Simulation summary

Within rVV10, a (010) film of TiVS2 (about 12 Å thick (on the ordered crystal's own axes)) is found to have an electronic density of states near the Fermi level (within about 0.2 eV) of 0.654 states/eV per atom.
A (001) slab of tetragonal F₂Sn (8.2-Å-thick slab) was studied in PBEsol, where its nearest-neighbor distance averaged over all atoms equals 2.074 angstrom, its film thickness t from the outermost nuclear positions equals 7.001 angstrom and its minimum interatomic distance equals 2.071 angstrom.
Within HSE06@PBE, a (010) slab of Ge₅Si in #44 (18.0 Å thick hydrogen-passivated film) is found to have an ionization potential (IP) of 4.6 eV.
A neutral Sn vacancy in HfZrSnSe6 in P3m1 (36-atom cell, from the pure elements) was studied in r2SCAN+D3(BJ), where its defect formation energy equals 4.9 eV.
AgLiO in #139 was studied in HSE06, where its theoretical electronic band gap equals 2.3 eV.
A (110) slab of inverse Heusler AlCoMn₂ in #216 (8.0-Å-thick slab) was studied in PBE+D2 (remark: doubtful), where its largest local spin magnetic moment μ_spin equals 2.893 μB.
A (001) slab of rock-salt BiY (9.5-Å-thick slab) was studied in r2SCAN+rVV10 (remark: doubtful: it includes the strain energy of another functional's geometry), where its specific surface energy equals 0.7 J m⁻².
NbTi3Si2Ge2 in Pmmm was studied in MS2 (remark: doubtful: it includes the strain energy of another functional's geometry), where its ΔE_f equals -0.5 eV atom⁻¹.
In₂SSi in #160 was studied in r2SCAN+rVV10 (remark: doubtful: it includes the strain energy of another functional's geometry), where its ΔE_f equals -0.2 eV atom⁻¹.
Within r2SCAN, a (100) slab of MnP-type IrSi in #62 (11.1-Å-thick slab) is found to have an electronic density of states near the Fermi level (within about 0.2 eV) of 0.577 states/eV per atom.
Within PBE, a (010) slab of O₅Ta₂ in #59 (19.7-Å-thick slab) is found to have a specific surface energy of 0.6 J m⁻².
Within PBEsol, Al₂CO in #160 is found to have an average volume per atom of 11 Å^3/atom.
Within r2SCAN, a neutral missing sulfur atom in rock-salt BaS (simulation box of 32 atoms) (remark: doubtful: the moment doesn't fit the electron count, so bands are partly filled on this k-mesh) is found to have a theoretical widest gap in the density of states around E_F of 1.796 eV and a theoretical ε(lowest unoccupied) − ε(highest occupied) of 0.000 eV. When undoped BaS (Fm-3m) is measured, the band gap is 4.0 eV.
Within PBEsol, Li2MnN2 in P-3m1 is found to have a length of lattice vector a of 2.984 angstrom and a unit-cell parameter c of 5.328 angstrom.
Hf2P3I3 in Pm was studied in PBE+D3(BJ), where its average layer-to-layer distance equals 9.062 angstrom.
A two-dimensional (2D) nanosheet of Bi₃S₄Sb₃Se₃Te₂ was studied in HSE06 (remark: doubtful), where its conduction band minimum below the vacuum level equals 4.6 eV.